Computed values

Within DFT-r2SCAN, Zn₅Pt₆Pd [Immm] is found to have an electronic DOS at the Fermi energy of 0.33 per eV per atom.

Co₄BP₃ [Pm] was studied in DFT-r2SCAN, where its electronic DOS at the Fermi energy equals 0.18 per eV per atom.

Au₄Ag₄Sb [I4/mmm] was studied in DFT-r2SCAN, where its electronic DOS at the Fermi energy equals 0.29 per eV per atom.

Rh₅Sc₃ [Cmmm] was studied in DFT-r2SCAN, where its electronic DOS at the Fermi energy equals 0.75 per eV per atom.

Within DFT-r2SCAN, AuVTi₂C [P4/mmm] is found to have an electronic DOS at the Fermi energy of 0.47 per eV per atom.

Ir₂La₄Ca [Ima2] was studied in DFT-r2SCAN, where its electronic DOS at the Fermi energy equals 0.89 per eV per atom.

Within DFT-r2SCAN, Ni5AlP [P4/mmm] is found to have an electronic DOS at the Fermi energy of 0.15 per eV per atom.

Y3Rh4In7 [C2/m] was studied in DFT-r2SCAN, where its electronic DOS at the Fermi energy equals 0.49 per eV per atom.

Within DFT-r2SCAN, Zn₄Au₂Ag₃ [C2/m] is found to have an electronic DOS at the Fermi energy of 0.25 per eV per atom.

Within r2SCAN+rVV10, La₇C₃I₁₀ [P-1] is found to have an electronic DOS at the Fermi energy of 0.21 per eV per atom.

HfZrSi [Fmmm] was studied in DFT-r2SCAN, where its electronic DOS at the Fermi energy equals 0.43 per eV per atom.

Zn₃AgPd [P2₁/m] was studied in DFT-r2SCAN, where its electronic DOS at the Fermi energy equals 0.25 per eV per atom.

Within DFT-r2SCAN, AlNiFeTa [F-43m] is found to have an electronic DOS at the Fermi energy of 0.20 per eV per atom.

Within DFT-r2SCAN, Ga₂Cu₂ScLa [P-3m1] is found to have an electronic DOS at the Fermi energy of 0.45 per eV per atom.

InRh₅Sc₂ [Pbam] was studied in DFT-r2SCAN, where its electronic DOS at the Fermi energy equals 0.72 per eV per atom.

hexagonal TaB₂ was studied in DFT-r2SCAN, where its electronic DOS at the Fermi energy equals 0.31 per eV per atom.

Ti₄CON₂ [P2/m] was studied in DFT-r2SCAN, where its electronic DOS at the Fermi energy equals 0.37 per eV per atom.

Ta4MnNi [I422] was studied in DFT-r2SCAN, where its electronic DOS at the Fermi energy equals 0.78 per eV per atom.

Within DFT-r2SCAN, AuPdZrHf [P4mm] is found to have an electronic DOS at the Fermi energy of 0.49 per eV per atom.

Within DFT-r2SCAN, Fe₈MnSc₃ [R3m] is found to have an electronic DOS at the Fermi energy of 1.04 per eV per atom.

Within DFT-r2SCAN, Ga₁₁Ti₅ [P4mm] is found to have an electronic DOS at the Fermi energy of 0.31 per eV per atom.

Within DFT-r2SCAN, Th₂YP₃ [Immm] is found to have an electronic DOS at the Fermi energy of 0.44 per eV per atom.

Y₂Sr₂Si₂O [I4/mmm] was studied in DFT-r2SCAN, where its electronic DOS at the Fermi energy equals 0.085 per eV per atom.

Within r2SCAN+rVV10, AgBi6S9 [C2/m] is found to have an electronic DOS at the Fermi energy of 0.13 per eV per atom.

Within DFT-r2SCAN, Sn₂GaMg₂ [Cmc2₁] is found to have an electronic DOS at the Fermi energy of 0.33 per eV per atom.

Within DFT-r2SCAN, GaAuV₂ [P4/mmm] is found to have an electronic DOS at the Fermi energy of 0.35 per eV per atom.

Within DFT-r2SCAN, Pd₇Ru [Fm-3m] is found to have an electronic DOS at the Fermi energy of 1.34 per eV per atom.

Rh4GaSb [Cmcm] was studied in DFT-r2SCAN, where its electronic DOS at the Fermi energy equals 0.70 per eV per atom.

Within DFT-r2SCAN, Zn₁₅Ag [P-6m2] is found to have an electronic DOS at the Fermi energy of 0.17 per eV per atom.

Mg4InGa3 [P4/mmm] was studied in DFT-r2SCAN, where its electronic DOS at the Fermi energy equals 0.29 per eV per atom.

Within DFT-r2SCAN, Pt₂K₃O₆ [R-3] is found to have an electronic DOS at the Fermi energy of 0.21 per eV per atom.

Within DFT-r2SCAN, Ca6Au2Ga [Fmmm] is found to have an electronic DOS at the Fermi energy of 0.53 per eV per atom.